LaNiSn2 (space group Cmcm), r2SCAN structure, axes a < c < b
functional: r2SCAN + Boltzmann transport with a constant mean free path
remark: this method missed its lab check
weak-field ordinary Hall coefficient at 295 K with the magnetic field along the a axis: 6.96 ×10⁻¹⁰ m³/C
ordinary Hall coefficient R0 at 295 K in a weak field parallel to b (negative for electron-like carriers): 2.60 ×10⁻¹⁰ m³/C
low-field ordinary Hall coefficient RH at 295 K for B ∥ c: 0.321 ×10⁻¹⁰ m³/C
ordinary ⟨RH⟩ (295 K, B → 0, orientation average): 3.29 ×10⁻¹⁰ m³/C

the reaction Mo(Cp)* → Mo* + (Cp)* on Mo(110) precovered with 10.7 O per nm², 1.12 nm² cell
functional: RPBE//rev-vdW-DF2
remark: the layer rearranges into a higher form than its reference, and a lower one may exist; the layer has a lower arrangement that the search missed; the saddle has no imaginary mode on a rigid slab; DFT didn't follow the whole path
activation energy of the reverse reaction from the separately adsorbed products: 1.80 eV

phosphosilicate glass (PSG) with P:Si = 1:8 (Si32P4O74 model), reaction Si-O + H2O → Si-OH + H-O of one molecule with one Si-O bond, at one 1.65 Å bond selected for low product energy, attacked Si coordinated by 4 O, leaving O by 1 P and 1 Si, Si–O–P angle 130°
functional: r2SCAN+rVV10
remark: this method missed its lab check on reaction energies; the glass is a bond-switching model
Gibbs free energy of reaction at 25 °C with each gas at 1 bar: -0.30 eV
Gibbs free energy of reaction at 400 °C with each gas at 1 bar: 0.35 eV
Gibbs free energy of reaction at 900 °C with each gas at 1 bar: 1.17 eV

dissociative ionization of gas-phase IrH(PF3) by electron impact to give Ir(PF3)⁺ + H + 2e⁻
functional: CCSD(T)//ωB97X-D3(BJ)
remark: not checked against measurements; includes a large, rough spin-orbit shift
thermodynamic threshold energy at 0 K: 11.23 eV

amorphous InGaZnO4 of low density (5.24 g/cm³), Ga atom (bonded to 4 O at 1.82 to 1.91 Å), defect-free, quenched sample 1
functional: DFT-r2SCAN
remark: such values missed their lab check; a learned potential made the glass
NQCC C_Q for Ga-71: 20.7 MHz
asymmetry parameter η of the electric field gradient tensor: 0.25

the gas-phase reaction CuCl2 → CuCl + Cl
functional: a collision-limit estimate on ωB97M-V//PBE0-D3(BJ)
remark: not checked against measurements
log₁₀ of the upper-bound high-pressure-limit rate coefficient in s⁻¹ at 200 °C: -11.0
log₁₀ of the upper-bound high-pressure-limit rate coefficient in s⁻¹ at 300 °C: -6.3
log₁₀ of the upper-bound high-pressure-limit rate coefficient in s⁻¹ at 400 °C: -2.9

gas-phase dissociation Mo(CO)5(CNMe) → Mo(CO)5 + CNMe, CNMe: methyl isocyanide
functional: ωB97M-V//ωB97X-D3(BJ)
remark: not checked against measurements
bond dissociation energy at 0 K: 1.76 eV

boron-doped wurtzite AlN (25% of cation sites) with dopants only in alternate basal planes, σ = 0, Al36B12N48 cell, lowest unconstrained +P → −P path found for 48 f.u.
functional: DFT (LDA)
remark: not checked against measurements
ferroelectric switching barrier: 87.4 meV per formula unit

α-cristobalite SiO2(101) with 4.9 single silanols per nm², etch step (*O)2HfF2 + HCl(g) → (*O)HfClF2···*OH (HCl adding across the Hf-O back bond; once the site has reacted with 1 HF; Hf in place of the reacting Si atom; the site also has a dative bond to *OH), 1.63 nm² cell
functional: transition-state theory on r2SCAN+rVV10
remark: this method missed its lab check on barriers
log10 of the forward rate per vacant site (s⁻¹) from the gas at a reactant partial pressure of 1 Torr and 600 °C: 4.3
log10 k (k in s⁻¹, reaction from the adsorbed state, 25 °C): 10.3
log10 k (k in s⁻¹, reaction from the adsorbed state, 250 °C): 11.2
log10 k (k in s⁻¹, reaction from the adsorbed state, 600 °C): 11.7

gas-phase ion-pair formation e⁻ + GeMe3(OCH2CF3) → GeMe3⁺ + OCH2CF3⁻ + e⁻
functional: PBE0-D3(BJ)//ωB97X-D3(BJ)
remark: not checked against measurements
thermodynamic threshold energy at 0 K: 7.90 eV

the gas-phase dissociative ionization e⁻ + WOCl2 → WOCl + Cl⁺ + 2 e⁻
functional: B2GP-PLYP-D3(BJ)//ωB97X-D3(BJ)
remark: not checked against measurements; a ground state's spin is unsure
thermodynamic threshold energy at 0 K: 17.60 eV

clean Si0.5Ge0.5(100)-p(2×2) with buckled dimers, reaction SiH4 → SiH3* + H*, 1.22 nm² surface unit cell
functional: optB88-vdW//r2SCAN+rVV10
remark: not checked against measurements; one random arrangement of the alloy
energy change of reaction from isolated reactants to adsorbed products: -1.61 eV

ZrO2, tetragonal, S.G. P42/nmc, cation sites 6.25% Y and 6.25% Ta, no applied stress, one SQS realization with cell contents Zr28Y2Ta2O64
functional: DFT-HSE06
remark: not checked against measurements
mean high-frequency relative permittivity: 4.70

sapphire (Al2O3), C_O defect, direction-averaged, q = -2, n_def = 1e20 cm⁻³, carrier-phonon scattering not included
functional: HSE06 (partly with r2SCAN force constants) + T-matrix and Boltzmann transport
remark: the same calculation in r2SCAN missed its lab check on dopants that give free carriers; the change in the bonds probably reaches beyond the atoms calculated
κ_lat at 300 K with the defects modeled as pure mass disorder: 37.2 W m⁻¹ K⁻¹

amorphous In-Ga-Zn-O (In:Ga:Zn = 1:3:6), O atom (bonded to 4 Zn; 2.88 Å from the defect) at an O vacancy holding two H (charge 0; as two H on metals; the missing O was bonded to 1 In, 1 Ga and 2 Zn; nearest metals Ga at 1.8 Å, Zn at 1.8 Å, Zn at 2.5 Å, In at 2.9 Å and Zn at 3.5 Å)
functional: DFT-r2SCAN
remark: such values missed their lab check; a learned potential made the glass; includes a lasting rearrangement of the glass
¹⁷O quadrupolar coupling constant C_Q: 1.57 MHz
asymmetry parameter η of the electric field gradient tensor: 0.63

gas-phase reaction InEt3 → InHEt2 + C2H4
functional: ωB97M-V//PBE0-D3(BJ)
remark: not checked against measurements
ΔH_rxn at 298 K: 96.5 kJ/mol
ΔrG (298 K, 1 bar): 51 kJ/mol
ΔrG (500 K, 1 bar): 18 kJ/mol
ΔrG (700 K, 1 bar): -15 kJ/mol